r²SCAN+rVV10 predicts that an anatase TiO₂ supercell of 8 formula units with 2 Ti replaced by Bi and 1 O vacancy (lowest-energy configuration found, relaxed to zero stress, space group P1̄) (remark: not checked against measurements; the anatase cell is probably only metastable) has an average bond length at the Bi sites of 2.232 Å, a Bi effective coordination number of 4.7, an average bond length at the Ti sites of 1.924 Å and a Ti effective coordination number of 5.4.